| Crystal | Symmetry | System | Functional | Remark | Result |
|---|---|---|---|---|---|
| RuFe<sub>3</sub> | P6<sub>3</sub>/mmc, no. 194 | - | DFT (PBEsol) | - | ΔH<sub>f</sub> 0.00 eV atom⁻¹ |
| Sn<sub>2</sub>GaPtBa | I4mm, no. 107 | - | OFR2 | doubtful: it includes the strain energy of another functional's geometry | ΔH<sub>f</sub> -0.73 eV atom⁻¹ |
| Al<sub>2</sub>MgSe<sub>2</sub>S<sub>2</sub> | P-4, no. 81 | m/n superlattice, m = 2, n = 2 | HSE06 hybrid DFT | - | ΔH<sub>f</sub> -1.23 eV atom⁻¹ |
| Sr2Mg4CuAu | C2/m, no. 12 | 2/2 SL | PET-MAD-S 1.6 (machine-learned potential) | - | volume per atom 25.7 Å^3/atom |
| rock-salt AgBr | - | - | DFT (PBEsol) | - | ω<sub>max</sub>(Γ) of the simulation cell 87.32 cm^-1 |
| MoVSe<sub>2</sub>Te<sub>2</sub> | P3m1, no. 156 | - | rev-vdW-DF2 | - | magnetic moment per atom 0.13 μ_B/atom |
| AuPd<sub>2</sub>Ni<sub>2</sub> | Pmmn, no. 59 | m/n superlattice, m = 2, n = 2 | HSE06 hybrid DFT | - | theoretical E<sub>gap</sub> 0.00 eV |
| HfTaSi | Ima2 | - | PET-MAD-S 1.6 (machine-learned potential) | - | volume per atom 17.1 Å^3/atom |
| MnRhCoAl | F-43m | - | HSE06 hybrid DFT | - | density of states within about 0.4 eV of the Fermi energy 0.404 states/eV per atom; degree of spin polarisation around E<sub>F</sub> -47.72 %; maximum site-projected spin moment 3.852 μB |
| Pd<sub>2</sub>NbTa | Pmma, no. 51 | m/n superlattice, m = 1, n = 1 | PET-MAD-S 1.6 (machine-learned potential) | - | volume per atom 16.5 Å^3/atom |
| Cr<sub>4</sub>NbTa | F-43m, no. 216 | - | SevenNet-l3i5 (machine-learned potential) | - | longitudinal acoustic velocity (polycrystalline average) 5.681 km/s; speed of sound (shear waves, polycrystal) 2.551 km/s; θ<sub>D</sub>^el 355.6 K |
| In3GaTeSeS2 | Pm, no. 6 | 3/3 SL | HSE06 hybrid DFT | - | theoretical E<sub>gap</sub> 1.35 eV |